First-principles data

r²SCAN+rVV10 predicts that the etch step F(g) → F (on the site's own Ge), with the surface's Ge-Ge parted (the first reaction of F• near the Ge-Ge back bond of (*Ge)(*GeF)GeF2; once the site has reacted with 1 F2) on Ge(110), with one F on each top Ge atom (1.36 nm² cell) (remark: not checked against measurements) has a product energy with respect to the separated reactants of -3.31 eV.
r²SCAN gives an O atom (bonded to 3 Ga; 3.77 Å from the defect) at an O vacancy holding one H (charge +1; as H on metal; the missing O was bonded to 3 Ga; nearest metals Ga at 1.9 Å, Ga at 1.9 Å, Ga at 2.2 Å, Ga at 3.2 Å and Ga at 3.4 Å) in amorphous-phase Ga2O3 (remark: not checked against measurements; a learned potential made the glass; without the cell's charged background, about 0.2 eV higher per unit of positive charge; with the core hole its sign may differ) an O 1s binding energy shift without final-state effects, relative to the O average in the defect-free film of 0.31 eV and an initial-state O 1s core-level shift (CLS) from the same atom's binding energy in the pristine structure of 0.18 eV.
harmonic transition-state theory on optB88-vdW//rev-vdW-DF2 gives the reaction MoCp(CO)2(NO)* → MoCp(CO)(NO)* + CO* on Mo(321) precovered with 10.8 NH per nm² (A = 1.67 nm²) (remark: the same calculation in rev-vdW-DF2 missed its lab check on clean surfaces' barriers; the saddle has no imaginary mode on a rigid slab; an earlier saddle may be higher; may be too fast, as any rise to the separated fragments isn't counted) a log₁₀ of the reaction probability per gas-surface collision at 300 °C, without blocking by the layer of 0.0.
ωB97M-V/C-PCM//B3LYP-D4 gives the aqueous cleavage of the Ge-Ge bond of Ge(OGeH3)(GeH3)2-GeH3 (a cluster model of germanium under its native oxide) by water (3 further explicit waters, in pure water, associative path) (remark: this method missed its lab check; in ωB97M-V/SMD it lies below a neighboring minimum, so is no barrier from that side) a ΔG‡(TS1) vs. separated reactants (Ge–O formation + H transfer, 25 °C) of 133.1 kJ mol⁻¹ and a Gibbs free energy change at 25 °C from the isolated reactants to the third transition state (transfer of hydrogen) of 133.4 kJ mol⁻¹.
RPBE on r²SCAN geometries predicts that Mo diffusion by exchange with a vacancy in VN (vanadium mononitride) (space group P-6m2, hexagonal) (on the V sublattice, in a pair with one V vacancy) (remark: not checked against measurements; activation energies built on it missed their lab check) has an energy barrier for migration parallel to [001] of 2.81 eV, an upper limit on the migration energy for diffusion in all three dimensions of 3.61 eV and a highest saddle-point energy for solute jumps, relative to the most stable solute–vacancy pair of 2.81 eV.
ωB97M-V/SMD//B3LYP-D4 predicts that the aqueous cleavage of the Ge-O bond of Ge(OH)3-OSiH3 (a cluster model of SiGe's oxide) by HF (4 further explicit waters, etchant at 1 mol/L, an alternative to the lowest path found, associative path) (remark: this method missed its lab check) has a Gibbs free energy barrier at 25 °C (largest rise from the reactants or any preceding minimum) of 38.9 kJ mol⁻¹.
PBE0-D3(BJ)/SMD//B3LYP-D4 predicts that aqueous oxalic acid attack breaking the W-O bond of WO2(OH)-OWO2OH (WO3 cluster model) (pathway with the entering group first bound to the metal, at 1 M etchant with 3 more explicit waters) (remark: this method missed its lab check; includes the metal's uptake of water; the metal may hold too few waters; forms with a further bridge, which can be much lower, were left out) has a G_rel of the reactant complex (RC) at 25 °C, with the infinitely separated reactants set to zero of -19.3 kJ mol⁻¹, a relative Gibbs energy of TS1 (W-O formation, 25 °C, separated reactants taken as zero) of -5.9 kJ mol⁻¹, a relative free energy ΔG of IM1 at 25 °C (bond still intact, new ligand other than water at the metal centre, separated reactants taken as zero) of -32.3 kJ mol⁻¹, a free energy of intermediate 2, with the bond unbroken and a new non-aqua ligand on the metal centre, relative to the isolated reactants at 25 °C of -48.9 kJ mol⁻¹, a relative Gibbs energy of TS3 (W-O scission, 25 °C, separated reactants = 0) of -8.2 kJ mol⁻¹ and a ΔGPC relative to isolated reactants (T = 25 °C) of -23.4 kJ mol⁻¹.
HSE06 gives Si substituting for S in free-standing monolayer 1T-PtS2 (remark: the same atoms are lower as another defect; such values missed their lab check) a (0/−1) thermodynamic transition level above the valence band edge of 1.98 eV, a (0/−1) thermodynamic transition level below the conduction band edge of 0.71 eV and a (0/-1) transition level referenced to vacuum of -5.04 eV.
LAK ΔSCF on r²SCAN geometries predicts that a Zn atom (with a share of the trapped electrons; neighbours O at 1.97, 2.08 and 2.19 Å; nearest metal Ga at 2.56 Å; 1.3 Å from the defect) at an O vacancy (charge 0; the missing O was bonded to 1 Ga and 2 Zn; nearest metals Zn at 1.3 Å, Ga at 1.6 Å, Ga at 2.8 Å, Zn at 2.9 Å and Zn at 3.4 Å) in a-InGaZnO (In:Ga:Zn = 1:3:6) (remark: not checked against measurements; a learned potential made the glass) has a Zn 2p core-level binding energy shift relative to the Zn average in the defect-free film of 0.04 eV.
rev-vdW-DF2//r²SCAN+rVV10 gives the reaction Sn* + 2 GaCl3(g) → [2 Ga in Sn's place, with 2 Cl adsorbed]* + SnCl4(g) at a top Sn atom (originally bonded to 5 O) on bare rutile SnO2(110) (1.29 nm² cell) (remark: not checked against measurements; sensitive to the slab's thickness; the new atom lies far from the old one's site) a ΔE_rxn of the conversion of -2.47 eV.
ωB97M-V/SMD//B3LYP-D4 predicts that H3O⁺-assisted cleavage of the Ge–Si bond by HF in water for the GeH2(OH)-SiH3 cluster model of SiGe (reactants plus 3 explicit H2O, preformed etchant complex conc. 1 M, direct non-adduct route) (remark: this method missed its lab check) has a relative Gibbs energy of the TS at 25 °C (Ge-F formation, Ge-Si cleavage and 3 H transfers, separated reactants = 0) of 170.1 kJ mol⁻¹ and a ΔGPC relative to isolated reactants (T = 25 °C) of -22.9 kJ mol⁻¹.
DD-PBE0 on HSE06 geometries predicts that Pt_Ga in alpha-gallium(III) nitride (charge +1, spin 1, about Cs symmetry, nucleus: Ga with 4 N at 1.94 to 1.95 Å, 3.28 Å from the atom with the most spin, mean of 2 alike) (remark: the ground state is unsure) has a nuclear quadrupole coupling constant (NQCC) of gallium-69 of 5.96 MHz and a Voronoi spin population of the atom of 0.007 electrons.
PBEsol with a finer k-mesh on r²SCAN+rVV10 geometries gives a shorted capacitor of tetragonal (P42/nmc) HfO2 (100) between O-ended IrO2(100) electrodes (8 cation planes thick, clamped to the polar phase's lattice, pseudocubic indices, fourfold axis in the plane along the polar phase's long axis, rutile IrO2 strained to fit the film, abrupt single-domain model) (remark: not checked against measurements; the electrode is strained by up to 5.1%; the film didn't stay uniform, so its phase and any polarization are only the starting ones; an electrode reconstructed; the reference film became distorted at an interface) an energy difference ΔE with respect to the equivalent polar-film capacitor of -6 meV per formula unit.
HSE06 gives Ag on Zn's site next to In on Zn's site in wurtzite ZnO (space group P63mc) (charge +1, spin 1/2, about C1 symmetry, nucleus: Ag with 4 O at 2.06 to 2.38 Å, part of the defect and with the most spin) (remark: transition-metal guests' couplings missed their lab check; the orbital term is left out, and may be large) a ¹⁰⁷Ag isotropic hyperfine parameter A_iso of 53.9 MHz and an anisotropic ¹⁰⁷Ag hyperfine constant b (A∥ = a + 2b) of 26.2 MHz.
LAK ΔSCF on r²SCAN geometries predicts that a Ga atom (neighbours O at 1.85, 1.87, 1.92, 1.96 and 2.07 Å; nearest metal Ga at 2.89 Å) in amorphous GaZnO_x (Ga/Zn = 5/1) (defect-free, melt-quenched sample 6) (remark: not checked against measurements; a learned potential made the glass) has a Ga 2p core-level binding energy shift relative to the Ga average in the defect-free film of -0.37 eV.
HISS gives interstitial O in amorphous Ga-Zn oxide (Ga:Zn = 1:5) (at a site where it rests at charge 0 as a peroxide ion, with O bonded to Zn at 2.02 Å, Zn at 2.03 Å, Zn at 2.10 Å, and O bonded to Zn at 1.96 Å, Zn at 2.16 Å) (remark: a learned potential made the glass; not checked against measurements, and a related check on crystals missed; one site in one model; a lower form exists; includes a lasting rearrangement of the glass) a (0/−2) thermodynamic transition level below the conduction band edge of 1.32 eV and a (0/−2) thermodynamic transition level above the valence band edge of 2.04 eV.
PBEsol on HSE06 geometries predicts that Au_Si–Ga_Si in diamond cubic elemental silicon (space group Fd-3m, cubic) (charge -1, spin 1/2, about Cs symmetry, nucleus: Ga with 3 Si at 2.39 Å and 1 Au at 2.65 Å, part of the defect, 3.89 Å from the atom with the most spin) (remark: the isotropic part lacks core polarization) has an isotropic hyperfine parameter a(⁶⁹Ga) of -14.5 MHz and an axial hyperfine coupling constant b of ⁶⁹Ga (with A∥ = a + 2b) of -3.09 MHz.
r²SCAN with semicore states gives an O atom (bonded to 3 In at 2.02 to 2.10 Å) in amorphous In-Ga oxide (In:Ga = 3:1) (defect-free, quenched sample 6) (remark: such values missed their lab check; a learned potential made the glass) an oxygen-17 quadrupolar coupling C_Q of 6.66 MHz.
HSE06 gives Re_Mg in rock-salt magnesia (charge +2, spin 3/2, about Oh symmetry, nucleus: O with 1 Re at 2.04 Å and 5 Mg at 2.15 to 2.22 Å, 2.04 Å from the atom with the most spin, mean of 6 alike) a p-projected spin magnetization within the atom's PAW sphere of 0.060 electrons.
transition-state theory with Eckart tunneling on r²SCAN-D4//ωB97X-D3(BJ) gives the gas-phase reaction Ru(acac)2(CO) + cyclo[NHSiH2NHSiH2] → RuH(cyclo[NSiH2NHSiH2])(acac)2(CO) (second reactant: a molecular model of a silazane ring of two Si; surface modeled: silicon nitride; acac: acetylacetonate) (remark: not checked against measurements; the pair has a much lower bound form, so the molecule may stay on the site instead; a structure keeps a stray imaginary mode) a log₁₀ of the rate coefficient in cm³ molecule⁻¹ s⁻¹ at 100 °C in the high-pressure limit of -37.6, a log₁₀ of the rate coefficient in cm³ molecule⁻¹ s⁻¹ at 200 °C in the high-pressure limit of -32.9, a log₁₀ of the rate coefficient in cm³ molecule⁻¹ s⁻¹ at 300 °C in the high-pressure limit of -29.9 and a log₁₀ of the rate coefficient in cm³ molecule⁻¹ s⁻¹ at 400 °C in the high-pressure limit of -27.7.
PBE0-D3(BJ)/SMD//B3LYP-D4 gives Si–O bond cleavage in Si(OSiH3)F2-OSiH3 (a cluster model of SiO2) by HF2⁻ in aqueous solution (microsolvated with 1 extra H2O, 1 mol·L⁻¹ etchant, associative (via adduct)) (remark: this method missed its lab check; with so few waters the barrier may be far off) a Gibbs free energy barrier at 25 °C (largest rise from the reactants or any preceding minimum) of 49.1 kJ mol⁻¹ and a log10 of the per-bond transition state theory rate in s⁻¹ at 25 °C in 1 M etchant of 4.2.
r²SCAN+rVV10 gives the etch step (*N)3SiF + HF(g) + NH3(g) → (*N)2SiF2 + *NH + NH3(g) (HF breaking the Si-N back bond, with NH3 as the proton's relay) on (10-10)-oriented β-Si3N4 covered by NH2 and NH species at respective areal densities of 4.5 and 4.5 per nm² (in-plane cell area of 1.32 nm²) (remark: this method missed its lab check on barriers) an E(TS) − E(adsorbed reactants) of 1.19 eV, a transition-state energy relative to the separated reactants of -0.30 eV and an Ea,rev (from adsorbed products) of 0.56 eV.
LAK on r²SCAN geometries gives a Ga atom (bonded to 4 O; 3.40 Å from the defect) at an O vacancy (charge +2; the missing O was bonded to 1 In and 1 Ga; nearest metals In at 2.3 Å, Zn at 2.9 Å, Ga at 3.1 Å, In at 3.2 Å and In at 3.3 Å) in a-InGaZnO4 model prepared by cooling at 3 K/ps (remark: such values missed their lab check; a learned potential made the glass; includes a lasting rearrangement of the glass) a ⁷¹Ga quadrupolar coupling constant C_Q of 17.2 MHz.
HISS gives a regular Si-Si bond with added H and Cl near the interface of nitrided SiO2 on Si(001) (located in Si, interface 1 at a distance of 1.2 Å) (remark: one site in one model; not checked against measurements) a passivation reaction energy (negative = exothermic) with H2 and Cl2 molecules as reservoirs, EF at mid-gap of Si of -1.03 eV and a passivation reaction energy (negative if exothermic) from HCl (Fermi level at mid-gap of Si) of -0.01 eV.